Simulation summary

| formula | symmetry | system | measured | theory | remark | result |
|---|---|---|---|---|---|---|
| Rb2NbCl6 | Fm-3m | (111) surface, 23.0 Å film | - | PBEsol+DMFT | - | largest lasting moment of a d shell in the paramagnet 0.920 μB; largest instantaneous moment of a d shell 1.592 μB |
| GeO2 | Pnma | (100) surface, 7.2 Å film | bulk GeO2 (rutile, P42/mnm): band gap 4.68 eV | HSE12 | - | calculated band gap 4.59 eV |
| La$_{2}$IrPt$_{3}$Ga$_{4}$ | C222 | gallium-site silicon (SiGa) (site 3 of 3), 1 out of 12 | - | DFT-r2SCAN | - | substitution energy -0.74 eV |
| La2YNi | Pnma | - | - | MACE-MPA-0 (machine-learned potential) | - | formation energy -0.20 eV per atom |
| AuSn$_{3}$Sb | P2$_{1}$/c | (001) surface plane, d$_{slab}$ = 12.0 Å | - | DFT-r2SCAN | - | work function 4.11 eV |
| AuCu3-type YSn3 | Pm-3m | (111) surface, 8.0 Å film | - | DFT-PBEsol | doubtful | density of states within about 0.2 eV of the Fermi level 0.362 states/eV per atom |
| Cu$_{2}$Ge | P4/nmm | (001) surface plane, d$_{slab}$ = 11.9 Å | - | WC | - | calculated band gap 0.00 eV |
| CaSn2S3 | I4/mmm | In substituting for Sn, 1 in 10 | - | DFT-HSE06 | - | calculated gap between filled and empty levels 0.000 eV |
| 1T-TiTe$_{2}$ | P-3m1 | titanium-site cobalt (CoTi), 1 out of 9 | - | r²SCAN+rVV10 | - | lattice constant a 3.775 Å; lattice constant c 6.547 Å; mean distance from the doped site to its 6 nearest neighbours 2.618 Å; change in volume per atom -1.288 % |
| BiTe$_{2}$Cl$_{4}$ | P-1 | - | - | rev-vdW-DF2 | - | calculated band gap 1.04 eV |
| HfTaSSe$_{3}$ | Pm | nanosheet, 1 layer thick | - | DFT (LDA) | - | density of states within about 0.2 eV of the Fermi level 0.366 states/eV per atom |
| V$_{3}$CrMoAl | I4/mmm | - | - | SevenNet-l3i5 (machine-learned potential) | - | volume 13.9 Å³ per atom |
| Fr$_{2}$NaFeCl$_{6}$ | Fm-3m | iron-site magnesium (MgFe), 1 out of 4 | - | DFT-PBEsol | - | net spin moment of the cell 14 μB; largest spin moment on one atom 3.699 μB |
| La$_{2}$NiZnO$_{6}$ | R-3 | (11-20) surface plane, d$_{slab}$ = 11.0 Å | - | DFT-HSE06 | - | electron affinity 5.31 eV |
| Ga$_{2}$SiSe | I-42d | (110) surface plane, d$_{slab}$ = 6.0 Å | - | DFT-HSE06 | - | mean distance to the nearest neighbour 2.434 Å; distance between the film's outermost nuclei 5.114 Å; shortest distance between two atoms 2.395 Å |
| BaPdAs | P-6m2 | (11-20) surface plane, d$_{slab}$ = 8.6 Å | - | rev-vdW-DF2 | - | density of states within about 0.2 eV of the Fermi level 0.827 states/eV per atom |
| SnSbAs$_{2}$ | R3m | - | - | r²SCAN+rVV10 | - | formation energy 0.06 eV per atom |
| Mn$_{7}$RuN$_{8}$ | P4/mmm | large pair separation | - | HSEsol | not the ground state | net spin moment of the cell 54 μB; largest spin moment on one atom 3.771 μB |
| Ta$_{2}$Ir$_{2}$Au | P4/mbm | tantalum-site titanium (TiTa), Ti doping level: 8.33% | - | DFT-HSE06 | - | density of states within about 0.4 eV of the Fermi level 0.411 states/eV per atom |
| PtSi2 | Pnnm | Al substituting for Si, 1 in 16 | - | DFT-HSE06 | - | substitution energy 0.00 eV |
| W$_{4}$Ru$_{3}$Co | Fmmm | - | - | DFT (LDA) | - | density of states within about 0.4 eV of the Fermi level 0.905 states/eV per atom |
| MgScPdNi | F-43m | neutral Pd vacancy, 32-atom cell | - | OFR2 | - | density of states within about 0.4 eV of the Fermi level 0.614 states/eV per atom |
| Pt$_{3}$Sn$_{2}$ | Cmcm | neutral platinum vacancy (VPt) (9-fold site), Pt-rich case, periodic cell with 30 atoms | - | DFT-r2SCAN | - | formation energy 0.94 eV |
| CrInSe3 | Cmc21 | - | - | DFT-HSE06 | - | largest spin moment on one atom 3.198 μB |
| La3BiO6 | R-3 | Pr substituting for La, 1 in 12 | - | DFT-PBEsol | - | lattice constant a 10.16 Å; lattice constant c 11.86 Å; mean distance from the doped site to its 6 nearest neighbours 2.387 Å; change in volume per atom -0.463 % |
| MgHgZn2Te4 | P3m1 | neutral Zn-on-Hg antisite, 32-atom cell, from the pure elements | - | DFT-r2SCAN | - | formation energy -0.80 eV |
| RuZn4 | I4/m | (110) surface, 17.7 Å film | - | DFT-PBEsol | - | work function 3.65 eV |
| trigonal Ti$_{2}$C | R-3m | carbon-site fluorine (FC), 1 out of 12 | - | PET-MAD-S 1.6 (machine-learned potential) | - | substitution energy -1.20 eV |
| RuCuZn$_{2}$ | - | (110)-cut slab, about 8 Å thick, with nickel in place of the outermost copper | - | DFT-HSE06 | - | density of states within about 0.2 eV of the Fermi level 0.500 states/eV per atom |
| Ni$_{6}$SnTeSe | I4mm | (100) surface plane, d$_{slab}$ = 5.6 Å | - | DFT (LDA) | doubtful: it includes the strain energy of another functional's geometry | surface energy 1.19 J/m² |
| Sb$_{8}$TeSe$_{2}$ | C2/m | - | - | r²SCAN-L | doubtful: it includes the strain energy of another functional's geometry | energy of mixing from Sb8Te3 and Sb8Se3 in the R-3m structure 8.161 meV/atom |
| InGa4AsSb4 | Imm2 | (100) surface, 6.5 Å film | - | HISS+SOC | - | electron affinity 4.48 eV |